Computed values

With r²SCAN, we obtain for CaLaPt4 (space group F-43m, No. 216) a density of states within about 0.2 eV of the Fermi level of 0.711 states/eV per atom, a Drude plasma energy (mean over directions) of 4.564 eV and a resistivity times mean free path, ρλ (mean over directions) of 11.58 10⁻¹⁶ Ω m².

With WC, we obtain for RuSn2 (space group I4/mcm) a density of states within about 0.2 eV of the Fermi level of 0.659 states/eV per atom.

With r²SCAN, we obtain for LaMg2Ag4 (space group I4/mmm, No. 139) (in the unit cell of SrMg2Ag4) (remark: doubtful) a density of states within about 0.2 eV of the Fermi level of 0.544 states/eV per atom.

Calculations on BaLa (space group P-3m1) (on the lattice of BaSr) with r²SCAN yield a density of states within about 0.2 eV of the Fermi level of 1.829 states/eV per atom.